| Crystal | Space group | System | Theory | Remark | Result |
|---|---|---|---|---|---|
| Al2BeSiN4 | Pc | temperature: 300 | Boltzmann equation in the hybrid HSE06 | - | HSE06-BTE ⟨κl⟩ at room temperature 119.88 W/m·K; smallest principal value of the HSE06 BTE lattice thermal conductivity tensor at room temperature 105.02 W/m·K; lattice thermal conductivity anisotropy ratio κ_max/κ_min at room temperature (BTE, HSE06) 1.22; HSE06 average phonon linewidth-to-frequency ratio at room temperature 0.2 %; relative coherence contribution to the lattice thermal conductivity at room temperature (BTE, HSE06) 0.15 % |
| KTaO8P2 | P2_1/c | - | r²SCAN | without LO-TO splitting | highest optical phonon frequency at Γ 1300 cm^-1 |
| ordered CuIn0.5Al0.5Se2 | I-4 | - | derived from AMSET without the carriers' screening of phonons (r²SCAN's bands fitted to HSE06's, with spin-orbit coupling), and from the phonons' Boltzmann equation (r²SCAN+rVV10) | - | peak n-type ZT at 600 K with the lattice thermal conductivity scaled from 300 K 0.153 |
| AlFe5Mn2 | I4/mmm | - | r²SCAN | - | formation enthalpy 0.0 eV atom⁻¹ |
| TaCuO3 | C2/m | - | Meep, on r²SCAN with the gap of HSE06 | - | 193 nm extinction ratio as a wire-grid polarizer 24.6 dB; transmittance of the wire-grid polariser at a wavelength of 193 nm 26 % |
| Al4MgSm | F-43m | - | GGA-PBEsol | - | energy to promote an f electron to empty band states (Hubbard-I limit) 4.9 eV |
| wurtzite ZnTe | P63mc | - | HSE | - | birefringence at 248 nm from the HSE06 band structure 0.026; 248 nm refractive index calculated with the HSE06 hybrid functional 3.27 |
| IrF4 (iridium tetrafluoride) | Fdd2 | - | r²SCAN | - | incompressibility 42 GPa |
| Pr4Ni2InB6 | R-3m | - | r²SCAN | - | V/N 16 Å³/atom |
| calcite lutetium borate | - | - | r²SCANh | - | electronic dielectric constant 3.15; frequency of the lowest Γ-point optical mode 106 cm^-1; maximum phonon frequency ω_max at Γ (with NAC) 1396 cm^-1 |
| SnBeAg2Te4 | I-4 | temperature: 300 | r²SCAN+rVV10 | - | c-axis κ_lat at room temperature from first-principles Boltzmann transport (r²SCAN) 1.49 W/m·K |
| LiAsF6·H2O | Imma | - | r²SCAN+rVV10 | - | G-modulus 21 GPa; elastic modulus (E) 51 GPa |
| Hf2Sn | Pnma | (210) surface | r²SCAN | - | γ_surf 1.5 J m-2 |
| MnCdCa6O8 | P4/mmm | (100) face | r²SCAN+U | - | γ_surf 0.8 J m-2 |
| SnIn4Se8 | R3m | - | r²SCAN+rVV10 | - | G-modulus 16 GPa; elastic modulus (E) 44 GPa |
| Pt5Mn | Cmmm | - | r²SCAN | - | hyperbolic window width ΔE 0.00 eV; chroma √(a*² + b*²) 2; perceptual lightness L* 85.1; a* (+ red, − green) 0.00; CIELAB yellow-blue coordinate b* 2; smallest principal value of ħω_p 4.63 eV |
| GaNi2S3 | Cc | (001) face, no spin | GGA-PBEsol | - | γ_surf 0.5 J m-2 |
| double perovskite Ba2ScNbO6 | Fm-3m | - | r²SCAN | - | largest eigenvalue of κ_lat (r2SCAN, phonon BTE, T = 300 K) 6.93 W/m·K |
| PdLi | P-6m2 | - | r²SCAN | - | mass per unit volume 6.86 g cm⁻³; energy above the convex hull of competing phases -47 meV atom⁻¹; cohesive energy (E_coh) 3.25 eV atom⁻¹; density of states at the Fermi level 0.27 per eV per atom |
| chalcopyrite magnesium silicon arsenide | - | - | DD-RSH-CAM with spin-orbit coupling | - | calculated lowest direct band-to-band transition energy minus band gap in DD-RSH-CAM 0.00 eV |
| Y4Cu2AuSb8 | P-4m2 | - | Meep, on r²SCAN+rVV10 | - | 365 nm extinction ratio as a wire-grid polarizer 31.3 dB; transmittance of the wire-grid polariser at a wavelength of 365 nm 66 % |
| TmOI (thulium oxyiodide) | P4/nmm | - | r²SCAN+D4 | - | κ_lat along the a axis at room temperature from the phonon Boltzmann equation in r2SCAN 7.93 W/m·K; b-axis lattice thermal conductivity at room temperature from the Boltzmann transport equation with r2SCAN 7.93 W/m·K; c-axis κ_lat at room temperature from first-principles Boltzmann transport (r²SCAN) 0.53 W/m·K; r2SCAN BTE 4ph share of heat-carrying phonon scattering at room temperature 11.0 %; mean free path above which phonons carry half of the heat at room temperature (Boltzmann transport, r²SCAN) 11.2 nm; r2SCAN-BTE orientationally averaged lattice thermal conductivity at room temperature in the isotopically pure limit 5.47 W/m·K |
| BaCoPO4F | P2_12_12_1 | - | r²SCAN+U | without scattering by spins | r2SCAN+U phonon thermal conductivity in the a direction at room temperature from Boltzmann transport theory 1.63 W/m·K; b-axis κL at room temperature from the phonon BTE with r2SCAN+U 1.93 W/m·K; κL along c at room temperature (r2SCAN+U, phonon BTE) 1.62 W/m·K; lattice thermal conductivity along the most conductive direction at room temperature (BTE, r2SCAN+U) 1.93 W/m·K; directionally averaged isotopically pure lattice thermal conductivity κ_lat at room temperature from the Boltzmann transport equation with r²SCAN+U 1.73 W/m·K |
| Pr2PbSe4 | I-42d | (110) face | r²SCAN+rVV10 | - | γ_surf 0.7 J m-2 |